BGa2As2Sb (P3m1)
functional: r2SCAN meta-GGA
hole mass (harmonic mean over directions): 0.151 m_e

In2PbGeI4Br2 (Cm)
functional: r²SCAN+rVV10
hole mass (harmonic mean over directions): 0.633 m_e
energy of mixing from InGeI2Br and InPbI2Br in the Cm structure: 7.397 meV/atom

monoclinic B3PAsSb (No. 8)
functional: HLE17
hole mass (harmonic mean over directions): 0.275 m_e

rhombohedral ordered Mg0.2Cd0.8S0.2Se0.8 (No. 160)
functional: DFT-LDA
hole mass (harmonic mean over directions): 0.204 m_e